At the r2SCAN meta-GGA level, cubic tungsten (space group Pm3̄n) (A15 structure, in tension along [100], other stresses relaxed) (remark: past the first instability in r2SCAN) shows a minimum eigenvalue of the acoustic tensor at 15% tensile strain of 28.4 GPa and a minimum eigenvalue of the acoustic tensor at 22.5% tensile strain of 1.5 GPa. At the DFT (PBEsol) level, cubic iron (space group Im3̄m) (in shear on (112) along [11-1], other stresses relaxed) shows a minimum eigenvalue of the acoustic tensor at 21% shear strain of 10.2 GPa. At the r2SCAN+rVV10 level, hexagonal tungsten disulfide (space group P6₃/mmc) (2H polytype, in tension along [0001], other stresses relaxed) shows a minimum eigenvalue of the acoustic tensor at 7.5% tensile strain of 3.9 GPa. At the r2SCAN meta-GGA level, hexagonal hafnium diboride (space group P6/mmm) (AlB2-type structure, in shear on (10-10) along [-12-10], other stresses relaxed) shows a minimum eigenvalue of the acoustic tensor at 17.5% shear strain of 54.9 GPa. According to r2SCAN meta-GGA, tetragonal niobium trialuminide (space group I4/mmm) (D022 structure, under a constant hydrostatic pressure of 4 GPa, in tension along [100], other stresses relaxed, stress and strain counted from the hydrostatic state) (remark: past the first instability in r2SCAN) has a minimum eigenvalue of the acoustic tensor at 15% tensile strain of 15.1 GPa. At the r2SCAN meta-GGA level, cubic trimolybdenum silicide (space group Pm3̄n) (Cr3Si-type structure, in tension along [100], other stresses relaxed) (remark: past the first instability in r2SCAN) shows a minimum eigenvalue of the acoustic tensor at 20% tensile strain of 15.3 GPa and a minimum eigenvalue of the acoustic tensor at 22.5% tensile strain of 8.4 GPa. At the r2SCAN meta-GGA level, cubic ruthenium (space group Fm3̄m) (in shear on (001) along [110], other stresses relaxed) (remark: past the first instability in r2SCAN) shows a minimum eigenvalue of the acoustic tensor at 7% shear strain of 103.0 GPa, a minimum eigenvalue of the acoustic tensor at 14% shear strain of 83.4 GPa and a minimum eigenvalue of the acoustic tensor at 21% shear strain of 10.9 GPa.